Simulation summary

According to r²SCAN, hexagonal ScMgAu (space group P-62m, No. 189) (remark: metallic, and in good metals electrons carry most of the heat) has a K/G of 3.60, a v_l of 4.01 km s⁻¹, a transverse speed of sound of 1.81 km s⁻¹, an average elastic wave velocity v_m of 2.04 km s⁻¹, a Debye temperature θ_D of 223 K and a theoretical minimum κ_L of 0.57 W m-1 K-1.

According to r²SCAN+U, tetragonal MgIn2CrF6 (space group I4/mmm, No. 139) has an E_hull of 124 meV per atom and a theoretical density of 4.89 g/cm³.

According to r²SCAN, orthorhombic K3NaP2O7 (space group C222_1, No. 20) has a minimum P–O interatomic distance of 1.52 Å, a minimum Na–O interatomic distance of 2.23 Å and a minimum K–O interatomic distance of 2.68 Å.

According to HSE, monoclinic AlVO4 (space group P2/c, No. 13) has a computed band gap E_g of 2.8 eV.

According to r²SCAN, tetragonal La3Ag4P4O2 (space group I4/mmm, No. 139) has a silver electric field gradient (V_zz) of -9.04 ×10²¹ V/m², an EFG asymmetry parameter η at the Ag site of 0.71, an oxygen electric field gradient (V_zz) of 0.35 ×10²¹ V/m², an EFG asymmetry parameter η at the O site of 0.00, an absolute value of eQV_zz/h at the oxygen nucleus of 0.216 MHz and a position of the highest-frequency peak in the oxygen NQR spectrum of 0.065 MHz.

According to r²SCAN+rVV10, tetragonal Rb2PoCl4 (space group I4/mmm, No. 139) has a minimum Po–Cl interatomic distance of 2.67 Å and a minimum Rb–Cl interatomic distance of 3.37 Å.

According to r²SCAN, Zr4RhGa (space group I422) has a spectral extent of optical hyperbolicity of 0.00 eV and a mean imaginary dielectric constant ε₂ due to interband transitions at wavelengths of 800 to 2500 nm of 60.

At the r²SCAN + spin-orbit coupling level, Cs2IrAgH6 (space group P-3m1) shows a valence-band spin splitting of 0.00 meV, a linear spin-splitting coefficient for holes of 0.00 eV Å, a conduction-band spin splitting of 0.00 meV and a conduction-band spin-splitting coefficient α of 0.00 eV Å.